First-principles data

At the HSE06 with independent particles level, GeSe [P6_3mc] (wavelength: 248) shows a HSE06 absorption coefficient at 248 nm of 80.20 per μm and a HSE06 high-frequency dielectric constant in the independent-particle approximation of 5.84.

At the HSE06 with independent particles level, perovskite SrHfS3 [Pnma] (wavelength: 248) shows a HSE06 absorption coefficient at 248 nm of 85.52 per μm and a HSE06 high-frequency dielectric constant in the independent-particle approximation of 6.68.

According to HSE06 with independent particles, Fe2CoP6 [P-1] (wavelength: 248) has a HSE06 absorption coefficient at 248 nm of 149.97 per μm and a HSE06 high-frequency dielectric constant in the independent-particle approximation of 14.70.